First-principles data

| Crystal | Symmetry | Case | Theory | Remark | Result |
|---|---|---|---|---|---|
| HfTaN (hafnium tantalum nitride) | No. 129 | (101) surface plane, terminated by Hf over Ta | r²SCAN | - | scalar surface stress ½ Tr f (positive if tensile) 3.0 N/m |
| CdAl4Sb4S | R3m | Sb on S's site | DD-RSH-CAM | - | E(0/-) - E_VBM 0.05 eV; E_CBM - E(0/-) 1.40 eV |
| CaCdSn2Se4 | P2/m | Cd vacancy, in the growth that favours it most | r2SCAN+rVV10 with HSE06 band edges | - | defect formation energy with EF halfway between the VBM and CBM -0.31 eV |
| Ti2GeSi | No. 38 | Ge–Si exchange defect, charge: 0 | r²SCAN | - | site-exchange energy for two neighboring atoms -0.04 eV |
| Sc4SbSe2 | Cmcm | neutral Sb vacancy, Sb-rich | r²SCAN | Another defect let the crystal relax to a form that is 6 meV per atom lower, so the crystal may be unstable, though in a metal so small a gain may come from the sampling of k-points | formation enthalpy 3.53 eV |
| Hg2SnSiP4 | No. 82 | (101) surface plane, terminated by a half-occupied layer of P over Hg, from the bulk band edges | HSE06 | - | ionization potential (IP) 5.92 eV |
| monoclinic HfO2 | - | lanthanum-zirconium pair (LaHf–ZrHf) | PBE0 | - | binding energy (La_Hf× + Zr_Hf× ⇌ (La_Hf-Zr_Hf)×, energy released on pairing) 0.02 eV; binding energy (La_Hf′ + Zr_Hf× ⇌ (La_Hf-Zr_Hf)′, energy released on pairing) 0.02 eV |
| Ca-Tl compound Ca3Tl | No. 225 | (111) surface plane, terminated by Ca over Tl | r²SCAN | - | work function φ 2.20 eV |